Computed values

- CuGaAsF (#24): DFT-PBE effective mass of electrons 0.15 m₀
- GeSi$_3$O$_8$ (#47): SCAN effective mass of electrons 0.43 m₀
- GeSi$_5$C$_6$ (#8), keeping the PbSi$_5$C$_6$ lattice: DFT-PBE effective mass of electrons 0.31 m₀
- AlGe2TaO6 (Fm-3m): mBJ effective mass of electrons 0.33 m₀
- silver lithium tantalum oxide (AgLiTa$_2$O$_6$) (#65): vdW-DF effective mass of electrons 0.43 m₀
- cubic BaTiO$_3$ (#221): revPBE effective mass of electrons 0.58 m₀ [experimental value: BaTiO3 (P4mm): electron mass 6.5 m_e]
- Mg$_3$NCl$_3$ (#221): PW91+U effective mass of electrons 0.24 m₀
- SnSSe, sheet, +1.5% uniaxial strain in its plane, at right angles to a shortest lattice vector: rev-vdW-DF2 effective mass of electrons 0.36 m₀
- In$_2$AlP$_2$Sb (#44), +1% [001] uniaxial strain: DFT-r2SCAN effective mass of electrons 0.09 m₀
- ScTlS2 (P63/mmc), +3.6% shear strain between [0001] and [1-100]: DFT (LDA) effective mass of electrons 0.83 m₀
- magnesium zinc oxide (MgZn$_3$O$_4$) (#38): SCAN effective mass of electrons 0.25 m₀
- potassium yttrium titanium oxide (KYTi$_2$O$_6$) (#123), pressure: 1.5 GPa: AM05 effective mass of electrons 0.55 m₀
- In2S3, sheet: PBE+D4 effective mass of electrons 0.26 m₀
- hafnium zirconium oxide (HfZrO$_4$) (#166), keeping the HfTiO$_4$ lattice: TPSS effective mass of electrons 0.76 m₀
- cesium mercury telluride (Cs$_2$HgTe$_2$) (#55), keeping the Cs$_2$HgSe$_2$ lattice: DFT-PBEsol effective mass of electrons 0.41 m₀
- barium calcium tin oxide (BaCaSn$_2$O$_6$) (#123): DFT-PBEsol effective mass of electrons 0.19 m₀
- TiSiO$_4$ (#5): PBE+U (remark: doubtful) effective mass of electrons 8.49 m₀
- silver bismuth oxide (AgBiO$_2$) (#166), under biaxial strain of +1.5% in the (0001) plane: PBE+D3(BJ) effective mass of electrons 0.45 m₀
- 15R-ZnS, under biaxial strain of -2% in the (0001) plane: DFT (LDA) effective mass of electrons 0.15 m₀ [experimental value: unstrained ZnS (phase not stated): electron mass 0.28 m_e (300 K)]
- MoSSe, free-standing 2D crystal, strained +2% along both in-plane axes: rSCAN effective mass of electrons 0.43 m₀
- potassium sodium beryllium fluoride (KNaBeF$_4$) (#173): MS2 effective mass of electrons 0.65 m₀
- MgSnSiO5 (Amm2), +2.4% uniaxial strain along [001]: DFT-PBE effective mass of electrons 0.33 m₀
- ZnN$_4$H$_8$Br$_2$ (#12): GLLB-SC effective mass of electrons 0.70 m₀
- rhombohedral BiFeO$_3$, +2.25% biaxial (0001) strain at constant perpendicular cell length: TPSS (remark: doubtful) effective mass of electrons 5.78 m₀